{"compound": "gas-phase dissociation NHtBu → NtBu + H", "system": "parent molecule: tert-butylaminyl radical", "method": "B2GP-PLYP-D3(BJ)//ωB97X-D3(BJ)", "remark": "not checked against measurements", "bond dissociation energy D_0 [eV]": 3.57}
{"compound": "ferroelectric orthorhombic (Pca2_1) Hf0.5Zr0.5O2 (001) film sandwiched between short-circuited NiO2-terminated LaNiO3(001) electrodes", "system": "8 cation planes thick, ordered alloy, cubic perovskite LaNiO3 strained to fit the film, abrupt single-domain model, polarization counted from cubic fluorite", "method": "LDA on r2SCAN+rVV10 geometries", "remark": "the same calculation in HSE06 missed its lab check; the electrode is strained by up to 6.2%; an electrode reconstructed; a band edge is near the Fermi level in r2SCAN+rVV10, so carriers may spill into the film", "φBn at the interface where P points from the electrode into the film [eV]": 3.92, "n-type SBH (polarization into the interface) [eV]": 3.71, "hole Schottky barrier height with polarization pointing away from the interface [eV]": 0.07, "hole injection barrier at the electrode to which the polarization points [eV]": 0.28}
{"compound": "RuAl (CsCl structure) Σ3 (112)[1-10] STGB containing Ti substituted for Ru", "system": "solute coverage of 2.29 nm⁻²", "method": "PBEsol + Landauer transport", "remark": "the same calculation in r2SCAN missed its lab check on pure metals' clean boundaries; the solute changed the boundary's structure; may not be converged", "ΔγGB (specific resistance change from the clean GB) [fΩ m²]": 0.462, "resistance-area product [fΩ m²]": 1.08, "⟨R⟩, average electron reflection probability [%]": 59.7, "Landauer G/A [×10¹⁵ S/m²]": 0.5509}
{"compound": "the gas-phase reaction SiMe3(NMe2) → SiMe2(NMe2) + Me", "method": "a collision-limit estimate on r2SCAN-D4//PBE0-D3(BJ)", "remark": "not checked against measurements", "log10 of the upper-bound first-order rate constant (s⁻¹) in the high-pressure limit at 200 °C": -19.7, "log10 of the upper-bound first-order rate constant (s⁻¹) in the high-pressure limit at 300 °C": -13.0, "log10 of the upper-bound first-order rate constant (s⁻¹) in the high-pressure limit at 400 °C": -8.3}